Computed values

sodium barium bismuth arsenide Na3Ba3BiAs2 (P-62m) by r2SCAN+rVV10 → in-plane (ab) electron effective mass 0.58 m0, electron effective mass me* along the c direction 0.20 m0
Ga3Li2SbO8 (R-3m) by r2SCAN → in-plane (ab) electron effective mass 0.41 m0, electron effective mass me* along the c direction 0.34 m0
FrGeF5 (Imma) by r2SCAN → me*[100] 0.47 m0, electron effective mass me* along the c direction 0.66 m0, b-axis electron effective mass 0.66 m0
sodium lithium copper oxide Na2Li3CuO4 (C2/m) by r2SCAN → electron mass 7° off the [101] direction 0.96 m0, b-axis electron effective mass 2.1 m0, electron mass 4° off the [10−1] direction 7.1 m0
monazite-type europium phosphate by r2SCAN → electron effective mass along a direction 14° from [100] 8.0 m0, electron effective mass in a direction tilted 14 degrees from the perpendicular to the ab plane 27 m0
Li2CrPoO6 (R3) by r2SCAN → in-plane (ab) electron effective mass 4.2 m0, electron effective mass me* along the c direction 3.4 m0
thallium lead plutonium oxide Tl2PbPu3O12 (C2) by r2SCAN → b-axis electron effective mass 3.8 m0
Rb3LuCl6 (R-3) by r2SCAN+rVV10 → in-plane (ab) electron effective mass 0.48 m0, electron effective mass me* along the c direction 0.54 m0
barium indium iridium oxide Ba2InIrO6 (C2/m) by r2SCAN → b-axis electron effective mass 2.5 m0, electron effective mass in a direction tilted 13 degrees from the perpendicular to the ab plane 4.6 m0, electron effective mass along a direction 13° from [100] 6.8 m0
cesium niobium sulfide CsNbS4 (C2/c) by r2SCAN+rVV10 → electron effective mass in a direction tilted 7 degrees from the perpendicular to the ab plane 0.45 m0, electron effective mass along a direction 7° from [100] 2.8 m0, b-axis electron effective mass 19 m0
C3H4CuN3S (P21/c) by r2SCAN+rVV10 → b-axis electron effective mass 1.9 m0, electron eff. mass (8° off the (100) normal) 2.6 m0, electron effective mass me* at 8° from c 2.9 m0
Na3La9O3(BO3)8 (P-62m) by r2SCAN → in-plane (ab) electron effective mass 1.9 m0, electron effective mass me* along the c direction 1.4 m0